Relaxed structures from a DFT study of interstitial H in amorphous Sn-Zn oxide (Sn:Zn = 1:2)

They can include metastable forms and reference structures, such as a clean host or a free molecule. Learned potentials proposed many of the starting structures, and made any amorphous part.

A periodic cell (HO88Sn22Zn44, charge +1), relaxed in r2SCAN:
155
Lattice="12.3566 0 0 0 12.3566 0 0 0 12.3566" pbc="T T T"
O 8.318 0.815 0.051
Zn 10.646 5.843 0.251
Zn 6.371 1.036 0.501
O 0.906 1.494 0.536
O 2.214 7.671 0.454
Zn 2.857 1.706 0.553
O 4.528 9.055 0.566
Zn 6.429 9.583 0.606
O 4.841 2.285 0.666
Zn 11.515 2.454 0.748
O 5.781 11.579 0.704
O 7.25 4.355 0.79
O 4.273 5.482 0.873
Zn 11.255 9.177 0.931
Sn 7.683 6.393 0.979
O 2.719 11.901 1.098
O 11.646 7.236 1.202
O 8.1 8.498 1.162
Sn 0.506 11.962 1.228
O 1.04 4.463 1.294
O 9.668 2.732 1.485
Zn 1.111 6.377 1.503
O 0.418 10.042 1.867
O 11.032 0.23 2.013
Sn 9.05 0.861 2.031
O 9.455 5.862 1.973
Zn 2.119 9.013 1.988
O 7.141 1.575 2.342
O 2.834 1.984 2.63
Zn 7.248 3.536 2.573
Zn 6.378 11.699 2.646
O 6.635 6.364 2.652
O 10.403 9.122 2.728
O 8.377 11.426 2.681
Zn 4.805 2.276 2.761
Zn 4.834 5.563 2.77
Zn 10.159 4.045 2.869
O 6.394 9.716 2.876
Sn 1.542 3.491 2.989
Sn 8.383 9.363 3.011
O 12.049 2.607 3.064
Sn 10.741 7.091 3.117
O 1.259 7.601 3.096
O 2.809 5.032 3.219
Sn 2.978 12.08 3.157
O 0.99 12.297 3.226
O 4.865 0.354 3.291
O 3.109 10.041 3.432
O 5.53 3.843 3.607
O 11.487 5.3 3.556
Zn 4.847 8.992 3.616
Zn 12.014 9.876 3.916
O 8.511 3.967 4.046
O 4.364 7.163 3.961
Sn 11.686 0.844 4.054
O 9.582 1.265 4.105
Zn 7.758 5.836 4.13
O 8.841 7.475 4.105
Sn 2.471 6.654 4.324
O 11.042 11.398 4.808
O 1.465 3.297 5.039
O 11.312 7.992 4.965
O 8.541 9.916 4.988
Zn 9.073 11.782 5.035
Zn 12.027 4.567 5.223
Zn 4.984 0.553 5.275
O 3.037 12.089 5.269
O 4.145 2.264 5.647
Sn 8.756 2.574 5.595
O 1.122 5.917 5.576
O 4.816 9.383 5.642
O 6.511 11.803 5.638
Sn 5.483 3.847 5.68
O 6.617 5.586 5.706
O 0.825 9.917 5.654
Zn 2.161 1.515 5.849
O 6.787 2.173 5.765
O 10.594 3.371 5.832
Sn 2.856 10.062 5.83
O 0.224 0.968 5.919
O 3.892 5.183 5.913
Sn 9.504 8.317 5.928
O 2.608 7.996 5.961
Zn 4.55 7.351 6.104
Zn 0.555 7.851 6.232
Zn 6.578 9.94 6.22
Sn 2.171 4.45 6.637
Zn 11.853 11.037 6.634
O 8.898 0.631 6.666
O 9.249 6.464 6.829
O 7.64 8.458 6.942
Zn 11.89 2.35 7.057
O 8.446 3.689 7.334
O 0.177 4.249 7.29
Zn 10.089 4.74 7.29
O 10.373 9.575 7.29
Sn 6.909 0.387 7.359
Sn 7.215 6.539 7.351
O 2.467 2.673 7.631
Zn 4.348 2.288 7.745
O 5.638 3.709 7.812
O 2.948 10.512 7.8
O 5.314 7.083 7.865
O 12.288 7.14 7.902
O 4.967 0.529 7.968
O 7.079 10.866 8.235
O 2.34 5.451 8.387
O 10.764 2.118 8.536
Zn 8.726 9.853 8.538
O 12.157 11.519 8.56
Zn 9.537 0.718 8.658
Zn 11.114 8.312 8.744
H 0.65 11.985 8.701
Zn 3.459 12.106 8.941
O 7.577 1.36 8.975
Sn 7.333 3.378 8.992
Sn 0.378 5.499 8.96
Zn 3.84 6.441 8.959
O 7.57 5.605 9.091
O 10.68 5.091 9.174
Zn 3.353 9.463 9.261
Zn 2.184 2.664 9.562
O 9.329 8.264 9.554
O 2.01 0.739 9.668
O 9.629 11.417 9.679
Zn 9.311 6.293 9.841
O 0.519 3.604 9.939
Zn 6.149 10.678 9.928
Sn 10.836 3.197 10.211
O 12.299 9.002 10.16
O 3.21 7.944 10.263
O 4.307 10.887 10.339
O 8.829 3.41 10.417
Sn 11.417 10.745 10.396
Zn 6.36 5.798 10.542
O 6.164 3.7 10.655
O 4.367 5.691 10.682
O 0.678 6.129 10.836
Zn 0.608 0.96 10.916
Zn 1.279 7.932 11.044
O 11.147 1.494 11.244
O 7.407 10.062 11.22
O 2.842 3.192 11.397
Zn 8.839 8.651 11.483
Zn 8.669 11.551 11.473
O 0.423 11.445 11.634
Zn 1.027 4.377 11.737
O 9.031 6.605 11.737
Sn 4.62 3.992 11.9
O 11.193 4.142 12.003
O 6.275 7.081 11.95
O 10.217 10.105 11.958
Sn 4.147 7.258 12.107
Zn 8.452 3.107 12.258
Zn 4.075 10.931 12.334

A periodic cell (HO88Sn22Zn44, charge +1), relaxed in HSE06:
155
Lattice="12.3566 0 0 0 12.3566 0 0 0 12.3566" pbc="T T T"
O 8.335 0.798 0.077
Zn 10.632 5.853 0.265
O 2.226 7.655 0.45
Zn 6.381 1.034 0.509
O 0.903 1.486 0.532
O 4.534 9.042 0.537
Zn 2.853 1.718 0.555
Zn 6.429 9.575 0.61
O 4.849 2.298 0.654
Zn 11.51 2.458 0.728
O 5.786 11.577 0.708
O 7.286 4.362 0.79
O 4.286 5.471 0.856
Sn 7.681 6.393 0.989
Zn 11.251 9.18 0.951
O 2.712 11.894 1.103
O 11.638 7.236 1.227
O 8.09 8.493 1.186
Sn 0.505 11.973 1.235
O 1.031 4.457 1.29
O 9.68 2.725 1.5
Zn 1.107 6.376 1.516
O 0.41 10.062 1.869
O 11.038 0.24 2.026
Sn 9.055 0.863 2.045
O 9.446 5.874 1.981
Zn 2.101 9.012 1.982
O 7.15 1.569 2.345
O 2.829 2 2.613
Zn 7.244 3.534 2.571
Zn 6.381 11.7 2.646
O 6.637 6.336 2.652
O 10.389 9.115 2.737
O 8.387 11.429 2.692
Zn 4.795 2.268 2.76
Zn 4.83 5.553 2.767
Zn 10.152 4.045 2.889
O 6.4 9.718 2.895
Sn 1.547 3.495 2.979
Sn 8.379 9.37 3.02
O 12.065 2.616 3.087
Sn 10.717 7.092 3.124
O 1.272 7.603 3.098
O 2.79 5.05 3.199
Sn 2.973 12.058 3.151
O 1 12.318 3.216
O 4.844 0.345 3.288
O 3.108 10.037 3.419
O 5.527 3.831 3.614
O 11.465 5.317 3.569
Zn 4.843 8.999 3.634
Zn 11.993 9.875 3.929
O 4.363 7.159 3.967
Sn 11.696 0.853 4.051
O 9.598 1.274 4.112
O 8.503 3.957 4.054
Zn 7.752 5.833 4.14
O 8.831 7.48 4.107
Sn 2.475 6.657 4.315
O 11.061 11.415 4.818
O 1.49 3.319 5.023
O 11.29 7.993 4.962
O 8.559 9.915 4.984
Zn 9.091 11.784 5.035
Zn 12.047 4.552 5.209
Zn 4.963 0.526 5.277
O 3.025 12.07 5.256
O 4.16 2.256 5.643
Sn 8.759 2.575 5.601
O 1.142 5.914 5.565
Sn 5.491 3.837 5.679
O 6.625 5.566 5.723
O 4.797 9.395 5.651
O 0.828 9.907 5.661
O 6.504 11.807 5.653
Zn 2.163 1.53 5.834
O 6.799 2.179 5.778
O 10.58 3.394 5.839
Sn 2.846 10.057 5.842
O 0.227 1.007 5.895
O 3.901 5.159 5.906
O 2.605 7.999 5.942
Sn 9.487 8.317 5.925
Zn 4.537 7.349 6.099
Zn 0.549 7.83 6.219
Zn 6.556 9.951 6.25
Sn 2.181 4.453 6.628
Zn 11.851 11.005 6.647
O 8.891 0.639 6.665
O 9.227 6.478 6.826
O 7.625 8.454 6.926
Zn 11.875 2.364 7.053
O 8.449 3.671 7.345
O 0.196 4.249 7.277
Zn 10.065 4.754 7.288
Sn 7.203 6.545 7.348
O 10.366 9.56 7.283
Sn 6.913 0.399 7.352
O 2.486 2.687 7.621
Zn 4.362 2.285 7.728
O 5.653 3.7 7.806
O 2.948 10.502 7.8
O 5.309 7.078 7.853
O 12.286 7.128 7.896
O 4.977 0.528 7.966
O 7.095 10.881 8.233
O 2.335 5.456 8.368
O 10.774 2.112 8.547
Zn 8.74 9.86 8.543
O 12.162 11.501 8.573
Zn 9.526 0.729 8.669
Zn 11.123 8.307 8.74
H 0.646 11.975 8.715
Sn 0.38 5.491 8.939
Zn 3.456 12.107 8.933
O 7.566 1.37 8.964
Sn 7.33 3.381 8.99
Zn 3.839 6.432 8.963
O 7.561 5.613 9.079
O 10.683 5.093 9.165
Zn 3.373 9.475 9.278
Zn 2.163 2.66 9.546
O 9.338 8.26 9.551
O 1.996 0.738 9.658
O 9.649 11.419 9.694
Zn 9.301 6.289 9.841
O 0.51 3.61 9.929
Zn 6.167 10.697 9.929
Sn 10.834 3.213 10.199
O 12.309 9.005 10.157
O 3.224 7.942 10.266
O 4.319 10.899 10.334
O 8.827 3.41 10.405
Sn 11.417 10.727 10.4
O 6.156 3.706 10.647
Zn 6.372 5.786 10.557
O 4.373 5.692 10.685
O 0.682 6.123 10.804
Zn 0.595 0.956 10.917
Zn 1.297 7.912 11.027
O 11.145 1.53 11.24
O 7.41 10.064 11.224
O 2.847 3.191 11.387
Zn 8.83 8.644 11.476
Zn 8.694 11.534 11.498
O 0.381 11.457 11.649
Zn 1.018 4.387 11.727
O 9.018 6.608 11.743
Sn 4.612 3.988 11.885
O 11.173 4.156 11.989
O 6.275 7.066 11.966
O 10.224 10.082 11.952
Sn 4.151 7.247 12.104
Zn 8.492 3.125 12.262
Zn 4.086 10.927 12.337

A periodic cell (HO88Sn22Zn44, charge +1), relaxed in r2SCAN:
155
Lattice="12.3566 0 0 0 12.3566 0 0 0 12.3566" pbc="T T T"
O 8.324 0.799 0.041
Zn 10.654 5.836 0.247
Zn 6.375 1.032 0.486
O 0.906 1.5 0.54
Zn 2.854 1.717 0.477
O 2.215 7.677 0.461
O 4.845 2.28 0.649
O 4.532 9.071 0.552
Zn 6.431 9.592 0.59
Zn 11.515 2.435 0.728
O 5.788 11.575 0.704
O 7.219 4.359 0.784
O 4.297 5.527 0.899
Zn 11.249 9.173 0.929
Sn 7.678 6.4 0.977
O 2.716 11.891 1.093
O 11.645 7.234 1.21
O 8.091 8.51 1.161
Sn 0.513 11.966 1.208
O 0.998 4.482 1.322
O 9.664 2.731 1.469
Zn 1.118 6.389 1.53
O 0.409 10.046 1.856
O 11.028 0.234 1.99
Sn 9.045 0.858 2.016
O 9.448 5.853 1.961
Zn 2.117 9.024 1.996
O 7.137 1.573 2.327
O 2.828 1.983 2.609
Zn 7.239 3.53 2.571
Zn 4.792 2.274 2.744
O 6.637 6.37 2.657
O 10.389 9.117 2.723
O 8.373 11.431 2.707
Zn 6.369 11.7 2.652
Zn 4.838 5.58 2.799
Zn 10.173 4.025 2.868
O 6.38 9.717 2.901
Sn 1.542 3.488 2.986
Sn 8.367 9.359 3.015
O 12.039 2.613 3.071
Sn 10.723 7.084 3.114
O 1.282 7.608 3.116
Sn 2.968 12.089 3.147
O 2.812 5.038 3.224
O 0.98 12.295 3.216
O 4.855 0.357 3.296
O 3.1 10.051 3.436
O 5.521 3.837 3.606
O 11.47 5.302 3.57
Zn 4.826 9.023 3.661
Zn 12 9.878 3.898
Sn 11.673 0.842 4.037
O 8.51 3.96 4.033
O 4.378 7.179 4.022
O 9.575 1.276 4.087
Zn 7.755 5.821 4.129
O 8.829 7.465 4.098
Sn 2.481 6.649 4.351
O 11.01 11.396 4.778
O 1.462 3.287 5.04
O 11.299 7.984 4.96
O 8.532 9.905 4.989
Zn 9.031 11.787 4.988
Zn 12.027 4.568 5.228
Zn 4.965 0.536 5.283
O 3.016 12.093 5.272
Sn 8.751 2.574 5.587
O 1.128 5.908 5.593
O 0.79 9.922 5.647
O 6.526 11.802 5.601
O 4.129 2.258 5.653
Sn 5.467 3.833 5.681
O 6.62 5.552 5.706
O 4.774 9.436 5.704
Zn 2.137 1.501 5.85
O 6.782 2.165 5.761
O 10.586 3.374 5.831
O 0.199 0.954 5.906
O 3.878 5.169 5.925
Sn 9.489 8.302 5.921
Sn 2.808 10.089 5.868
O 2.587 8.015 5.992
Zn 4.53 7.396 6.14
Zn 0.533 7.84 6.223
Zn 6.583 9.945 6.214
O 8.898 0.633 6.649
Zn 11.783 11.033 6.6
Sn 2.167 4.42 6.651
O 9.242 6.453 6.826
O 7.616 8.436 6.919
Zn 11.884 2.341 7.047
Sn 6.911 0.39 7.326
O 8.437 3.675 7.336
O 0.173 4.238 7.291
Zn 10.079 4.729 7.292
Sn 7.205 6.521 7.342
O 10.36 9.559 7.277
Zn 4.332 2.257 7.742
O 2.441 2.633 7.661
O 5.623 3.68 7.816
O 4.955 0.484 7.899
O 5.307 7.066 7.873
O 12.291 7.131 7.906
O 2.77 10.579 7.865
O 7.099 10.865 8.208
O 2.344 5.405 8.417
O 10.762 2.107 8.525
Zn 8.743 9.858 8.529
H 0.855 11.204 8.523
O 12.257 11.409 8.538
Zn 9.504 0.738 8.651
Zn 11.123 8.313 8.742
O 7.551 1.348 8.965
Sn 7.322 3.372 8.995
Sn 0.371 5.488 8.965
Zn 3.825 6.438 8.971
Zn 3.492 12.144 9.002
O 7.575 5.599 9.085
O 10.675 5.077 9.171
Zn 3.298 9.491 9.282
O 9.335 8.264 9.547
Zn 2.259 2.753 9.619
O 9.668 11.428 9.652
Zn 9.317 6.293 9.835
O 0.526 3.599 9.945
Zn 6.173 10.654 9.899
O 2.355 0.877 10.047
Sn 10.847 3.179 10.203
O 12.312 8.994 10.161
O 3.192 7.947 10.254
O 4.338 10.854 10.326
O 8.832 3.375 10.41
Sn 11.435 10.742 10.391
Zn 6.365 5.826 10.527
O 6.165 3.718 10.652
O 4.384 5.717 10.697
O 0.645 6.131 10.843
Zn 0.657 0.956 10.869
Zn 1.273 7.92 11.061
O 11.19 1.463 11.206
O 7.426 10.064 11.203
O 2.839 3.332 11.471
Zn 8.843 8.647 11.475
Zn 8.692 11.547 11.457
O 0.454 11.445 11.609
O 9.036 6.605 11.734
Zn 1.032 4.398 11.758
Sn 4.661 4.03 11.944
O 6.289 7.102 11.944
O 10.226 10.107 11.946
O 11.18 4.124 11.996
Sn 4.15 7.278 12.107
Zn 8.455 3.138 12.256
Zn 4.077 10.947 12.322

A periodic cell (HO88Sn22Zn44, charge +1), relaxed in r2SCAN:
155
Lattice="12.3566 0 0 0 12.3566 0 0 0 12.3566" pbc="T T T"
O 8.408 0.695 0.086
Zn 10.718 5.959 0.234
Zn 2.832 1.715 0.438
Zn 6.454 1.072 0.48
O 2.227 7.587 0.527
O 0.876 1.668 0.633
O 4.505 9.093 0.603
O 4.883 2.292 0.658
Zn 6.428 9.564 0.658
O 5.861 11.597 0.694
Zn 11.579 2.65 0.827
O 7.272 4.451 0.828
O 4.308 5.502 0.94
Zn 11.293 9.225 0.951
O 2.78 12.042 0.989
Sn 0.514 12.099 0.993
Sn 7.714 6.469 1.064
O 11.69 7.274 1.226
O 8.197 8.533 1.216
O 0.783 4.407 1.296
O 0.59 10.125 1.262
O 9.681 2.776 1.564
Zn 1.148 6.325 1.606
O 11.034 0.207 1.993
Sn 9.081 0.882 2.04
O 9.502 5.905 2.002
Zn 2.045 9.067 1.964
O 7.164 1.587 2.332
O 2.834 2.013 2.648
Zn 7.259 3.535 2.58
Zn 4.806 2.272 2.734
O 6.651 6.449 2.731
Zn 6.397 11.719 2.659
Zn 4.855 5.623 2.817
O 10.531 9.183 2.808
O 8.407 11.454 2.781
Zn 10.173 4.089 2.934
O 6.425 9.713 2.872
Sn 1.497 3.472 2.978
O 2.57 5.183 3.078
Sn 10.817 7.122 3.148
Sn 8.437 9.392 3.053
Sn 2.955 12.109 3.082
O 0.964 12.201 3.113
O 12.024 2.611 3.171
O 1.135 7.725 3.165
O 4.855 0.355 3.282
O 3.097 10.066 3.375
O 5.503 3.87 3.587
O 11.518 5.324 3.611
Zn 4.827 9.019 3.569
Sn 11.708 0.777 3.995
O 4.285 7.187 3.953
O 9.607 1.286 4.112
O 8.507 3.998 4.07
O 8.905 7.492 4.116
Zn 7.788 5.868 4.177
Sn 2.38 6.722 4.34
Zn 11.866 9.795 4.262
O 11.027 11.438 4.911
O 1.487 3.336 5.05
O 8.577 9.905 5.025
Zn 9.032 11.808 5.004
O 11.323 7.967 5.077
O 3.018 12.101 5.228
Zn 4.974 0.525 5.282
Zn 12.06 4.566 5.266
O 6.603 11.812 5.542
O 4.133 2.277 5.631
Sn 8.777 2.588 5.592
O 4.809 9.407 5.607
O 6.806 2.183 5.736
Sn 5.475 3.837 5.669
O 6.6 5.577 5.717
O 1.127 5.939 5.662
Zn 2.179 1.543 5.814
O 0.826 9.977 5.789
Sn 2.865 10.104 5.832
O 0.251 0.955 5.918
O 10.606 3.399 5.885
O 3.873 5.178 5.889
O 2.59 8.042 5.979
Sn 9.482 8.291 5.989
Zn 4.521 7.369 6.094
Zn 6.586 9.954 6.174
Zn 0.573 7.878 6.36
O 8.95 0.663 6.671
Sn 2.186 4.444 6.685
Zn 12.012 11.324 6.717
O 9.201 6.44 6.852
O 7.579 8.428 6.912
Zn 11.887 2.345 7.063
Sn 6.978 0.396 7.283
Zn 10.062 4.75 7.307
O 10.345 9.519 7.344
O 8.455 3.65 7.367
O 0.202 4.226 7.353
Sn 7.158 6.532 7.374
O 5.013 0.52 7.676
Zn 4.314 2.278 7.74
O 2.433 2.645 7.683
O 5.62 3.687 7.81
O 3.007 10.523 7.819
O 5.254 7.084 7.868
O 12.334 7.138 8.011
O 7.085 10.855 8.168
O 2.356 5.387 8.481
Zn 8.743 9.857 8.523
O 10.889 1.989 8.628
O 12.148 11.545 8.641
Zn 9.517 0.704 8.681
Zn 11.129 8.329 8.789
Zn 3.824 12.028 8.889
O 7.539 1.341 8.958
Sn 7.302 3.365 9.007
Sn 0.38 5.468 9.024
Zn 3.829 6.444 9.027
O 7.547 5.614 9.109
O 10.68 5.066 9.179
Zn 3.317 9.425 9.273
Zn 1.098 0.087 9.618
O 9.318 8.242 9.564
Zn 2.201 2.704 9.668
O 9.524 11.408 9.714
Zn 9.307 6.282 9.835
O 2.719 0.866 9.907
Zn 6.238 10.541 9.876
O 0.493 3.567 10.071
Sn 10.819 3.181 10.214
O 3.143 7.941 10.318
O 12.261 8.996 10.265
O 4.413 10.773 10.32
O 8.802 3.373 10.391
Sn 11.334 10.744 10.388
Zn 6.415 5.853 10.619
O 6.166 3.755 10.661
O 4.416 5.749 10.749
O 0.624 6.101 10.915
Zn 1.235 7.92 11.153
O 7.38 9.93 11.246
O 0.363 11.772 11.339
O 10.806 1.528 11.439
O 2.876 3.332 11.473
Zn 8.865 8.606 11.485
Zn 8.6 11.407 11.56
H 9.874 1.315 11.665
O 9.011 6.59 11.749
Zn 1.191 4.407 11.781
Sn 4.698 4.032 11.97
O 10.843 4.17 12.005
O 6.292 7.134 12.039
O 10.191 10.109 11.983
Sn 4.151 7.285 12.164
Zn 8.761 3.6 12.314
Zn 4.143 10.988 12.315

A periodic cell (HO88Sn22Zn44, charge +1), relaxed in HSE06:
155
Lattice="12.3566 0 0 0 12.3566 0 0 0 12.3566" pbc="T T T"
O 8.428 0.684 0.106
Zn 10.69 5.961 0.256
Zn 6.464 1.07 0.483
Zn 2.829 1.726 0.458
O 2.236 7.581 0.506
O 0.872 1.659 0.626
O 4.509 9.081 0.573
O 4.892 2.307 0.652
Zn 6.426 9.559 0.66
O 5.862 11.599 0.696
Zn 11.571 2.635 0.817
O 7.293 4.455 0.829
O 4.32 5.497 0.923
Zn 11.292 9.234 0.977
O 2.777 12.039 0.997
Sn 0.516 12.106 1.008
Sn 7.701 6.468 1.07
O 8.178 8.525 1.238
O 0.81 4.417 1.3
O 11.669 7.274 1.252
O 0.583 10.145 1.285
O 9.688 2.77 1.573
Zn 1.131 6.343 1.601
Zn 2.043 9.066 1.95
O 11.041 0.226 2.003
O 9.482 5.913 2.008
Sn 9.086 0.883 2.052
O 7.174 1.579 2.33
O 2.83 2.026 2.631
Zn 7.257 3.531 2.579
Zn 4.797 2.268 2.735
O 6.645 6.421 2.728
Zn 6.399 11.723 2.656
Zn 4.847 5.604 2.817
O 10.506 9.173 2.818
O 8.417 11.455 2.782
Zn 10.162 4.087 2.949
O 6.426 9.718 2.888
Sn 1.511 3.479 2.972
O 2.599 5.166 3.096
O 1.173 7.712 3.15
Sn 8.426 9.399 3.059
Sn 2.954 12.092 3.079
O 0.976 12.239 3.109
O 12.045 2.622 3.185
Sn 10.777 7.121 3.152
O 4.839 0.349 3.282
O 3.099 10.068 3.358
O 5.509 3.854 3.599
O 11.492 5.342 3.619
Zn 4.823 9.025 3.59
Sn 11.716 0.793 3.99
O 4.292 7.181 3.968
O 9.62 1.295 4.117
O 8.502 3.986 4.079
O 8.887 7.492 4.12
Zn 7.773 5.861 4.184
Sn 2.392 6.717 4.326
Zn 11.826 9.794 4.296
O 11.048 11.465 4.912
O 1.501 3.344 5.039
O 8.595 9.904 5.017
Zn 9.056 11.806 5.012
O 11.301 7.965 5.069
Zn 12.074 4.551 5.247
O 3.009 12.084 5.219
Zn 4.962 0.503 5.286
O 4.149 2.266 5.629
Sn 8.778 2.588 5.598
O 1.148 5.932 5.641
O 4.787 9.42 5.616
O 6.598 11.813 5.561
Sn 5.481 3.824 5.673
O 6.607 5.548 5.736
Zn 2.187 1.556 5.806
O 6.818 2.185 5.752
O 0.83 9.984 5.794
Sn 2.854 10.1 5.841
O 0.253 0.976 5.913
O 10.595 3.41 5.888
O 3.885 5.152 5.899
O 2.579 8.045 5.954
Sn 9.456 8.283 5.983
Zn 4.505 7.37 6.094
Zn 6.564 9.964 6.202
Zn 0.567 7.853 6.342
O 8.944 0.67 6.671
Sn 2.191 4.447 6.673
Zn 12.079 11.379 6.715
O 9.177 6.446 6.852
O 7.551 8.411 6.878
Zn 11.874 2.362 7.067
Sn 6.982 0.405 7.28
O 0.212 4.231 7.337
Zn 10.04 4.759 7.308
O 10.318 9.484 7.337
O 8.46 3.63 7.377
Sn 7.144 6.53 7.37
O 5.027 0.519 7.683
Zn 4.324 2.274 7.73
O 2.449 2.665 7.668
O 5.636 3.672 7.808
O 3.008 10.512 7.813
O 5.248 7.074 7.858
O 12.329 7.119 7.998
O 7.1 10.865 8.171
O 2.347 5.387 8.463
Zn 8.76 9.864 8.531
O 10.892 1.993 8.642
Zn 9.513 0.712 8.692
O 12.149 11.542 8.654
Zn 11.131 8.321 8.772
O 7.537 1.349 8.949
Zn 3.806 12.032 8.872
Sn 7.303 3.365 9.006
Sn 0.378 5.458 9.005
Zn 3.826 6.428 9.028
O 7.537 5.618 9.097
O 10.681 5.066 9.176
Zn 3.35 9.437 9.284
O 9.323 8.236 9.566
Zn 1.059 0.113 9.673
Zn 2.201 2.722 9.655
O 9.546 11.406 9.724
Zn 9.295 6.28 9.836
O 2.699 0.879 9.867
Zn 6.255 10.565 9.884
O 0.482 3.569 10.058
Sn 10.812 3.198 10.21
O 12.274 8.998 10.24
O 3.165 7.937 10.31
O 4.424 10.794 10.31
O 8.799 3.382 10.385
Sn 11.34 10.723 10.383
Zn 6.422 5.837 10.629
O 6.158 3.754 10.656
O 4.42 5.745 10.751
O 0.636 6.092 10.882
Zn 1.256 7.902 11.114
O 7.388 9.942 11.254
O 10.792 1.558 11.436
O 0.32 11.769 11.365
O 2.878 3.334 11.469
Zn 8.855 8.6 11.48
Zn 8.636 11.396 11.579
H 9.872 1.325 11.672
Zn 1.183 4.408 11.773
O 8.996 6.588 11.757
Sn 4.69 4.029 11.959
O 10.851 4.178 12.001
O 6.288 7.121 12.046
O 10.205 10.082 11.972
Sn 4.153 7.275 12.156
Zn 8.776 3.603 12.317
Zn 4.151 10.986 12.317

A periodic cell (HO88Sn22Zn44, charge +1), relaxed in r2SCAN:
155
Lattice="12.3566 0 0 0 12.3566 0 0 0 12.3566" pbc="T T T"
O 8.403 0.698 0.064
Zn 10.66 5.948 0.245
Zn 6.418 1.122 0.378
Zn 2.852 1.776 0.442
O 2.174 7.565 0.511
O 0.893 1.699 0.641
O 4.381 9.115 0.649
Zn 6.366 9.517 0.628
O 5.846 11.622 0.623
O 4.835 2.319 0.728
O 7.139 4.46 0.72
Zn 11.568 2.66 0.829
O 4.302 5.509 0.889
Zn 11.294 9.25 0.985
Sn 0.529 12.119 0.99
O 2.767 12.064 1.005
Sn 7.689 6.473 1.093
O 11.625 7.275 1.227
O 8.262 8.502 1.234
O 0.605 10.134 1.242
O 0.773 4.415 1.309
O 9.637 2.792 1.552
Zn 1.084 6.333 1.6
Zn 2.067 9.073 1.943
O 11.02 0.228 1.975
Sn 9.053 0.888 2.022
O 9.461 5.861 1.993
O 7.135 1.596 2.275
Zn 7.213 3.537 2.552
Zn 6.37 11.725 2.566
O 2.81 1.987 2.715
O 6.618 6.387 2.735
Zn 4.792 2.246 2.755
Zn 4.792 5.589 2.801
O 10.527 9.188 2.835
O 6.407 9.693 2.79
O 8.379 11.461 2.774
Sn 1.486 3.464 2.987
Zn 10.164 4.053 2.961
Sn 8.423 9.406 3.046
O 2.6 5.15 3.097
O 1.137 7.71 3.14
Sn 2.933 12.116 3.103
O 0.937 12.197 3.116
O 11.995 2.62 3.168
Sn 10.774 7.115 3.154
O 4.85 0.323 3.294
O 3.076 10.068 3.404
O 5.483 3.856 3.593
O 11.482 5.324 3.626
Zn 4.818 9.023 3.559
O 4.275 7.183 3.935
Sn 11.679 0.775 3.984
O 9.583 1.29 4.098
O 8.476 3.974 4.058
O 8.883 7.47 4.114
Zn 7.771 5.841 4.183
Sn 2.373 6.715 4.33
Zn 11.843 9.788 4.296
O 11.007 11.441 4.918
O 8.558 9.888 5.019
Zn 9.006 11.803 4.997
O 1.458 3.332 5.058
O 11.303 7.949 5.089
O 3.006 12.092 5.249
Zn 4.975 0.51 5.292
Zn 12.039 4.574 5.284
O 4.12 2.258 5.647
Sn 8.746 2.58 5.607
O 4.81 9.383 5.596
O 6.597 11.786 5.565
O 6.783 2.164 5.741
Sn 5.454 3.818 5.677
O 6.581 5.559 5.711
O 1.123 5.932 5.66
Zn 2.176 1.54 5.825
O 0.815 9.97 5.805
Sn 2.861 10.086 5.828
O 0.237 0.955 5.914
O 10.575 3.395 5.9
O 3.864 5.176 5.895
O 2.582 8.029 5.97
Sn 9.457 8.269 5.993
Zn 4.517 7.353 6.093
Zn 6.574 9.928 6.2
Zn 0.568 7.862 6.368
O 8.945 0.656 6.655
Sn 2.181 4.43 6.686
Zn 12.04 11.368 6.708
O 9.194 6.413 6.876
O 7.561 8.383 6.904
Zn 11.886 2.343 7.068
Sn 6.976 0.366 7.299
Zn 10.031 4.709 7.335
O 8.393 3.657 7.397
O 0.197 4.223 7.355
Sn 7.157 6.477 7.373
O 10.317 9.482 7.358
O 5.013 0.504 7.704
O 2.425 2.635 7.69
Zn 4.311 2.261 7.783
O 5.594 3.698 7.812
O 3.029 10.459 7.827
O 5.264 7.065 7.876
O 12.354 7.124 8.033
O 7.078 10.818 8.184
O 2.371 5.342 8.506
Zn 8.742 9.836 8.547
O 10.879 1.999 8.632
O 12.145 11.571 8.639
Zn 9.53 0.689 8.669
Zn 11.132 8.319 8.788
O 7.59 1.301 8.944
Zn 3.801 11.991 8.892
Sn 0.389 5.444 9.037
Zn 3.892 6.324 9.039
Sn 7.238 3.315 9.064
O 10.686 5.051 9.183
O 7.504 5.621 9.17
Zn 3.35 9.348 9.278
Zn 1.088 0.132 9.614
O 9.322 8.216 9.598
Zn 2.259 2.737 9.697
O 9.532 11.391 9.712
Zn 9.332 6.256 9.828
O 2.727 0.871 9.901
Zn 6.227 10.548 9.897
O 0.497 3.552 10.092
Sn 10.811 3.179 10.228
O 12.275 9.008 10.246
O 3.174 7.843 10.325
O 4.393 10.727 10.324
O 8.782 3.411 10.396
Sn 11.347 10.754 10.389
O 6.006 3.091 10.634
Zn 6.557 6.376 10.585
O 4.713 5.739 10.714
O 0.62 6.088 10.922
Zn 1.214 7.91 11.141
O 7.381 9.915 11.257
O 0.361 11.801 11.336
O 10.798 1.534 11.454
O 2.946 3.418 11.458
Zn 8.898 8.616 11.522
Zn 8.592 11.405 11.552
H 9.866 1.308 11.678
O 8.911 6.562 11.735
Zn 1.242 4.409 11.796
Sn 4.858 4.027 11.937
O 10.819 4.175 12.01
O 10.204 10.116 11.989
Sn 4.105 7.283 12.185
O 6.253 7.354 12.155
Zn 8.719 3.592 12.313
Zn 4.105 11.006 12.316
